Simulation summary

crystal & symmetry & method & remark & ΔE_mix vs. P4/nmm Zr2Ge and P4/nmm Zr2Sn [meV per atom] \\
\hline
ordered Zr2Sn0.75Ge0.25 & I4mm, No. 107 & LDA & doubtful: it includes the strain energy of another functional's geometry & 15.44 \\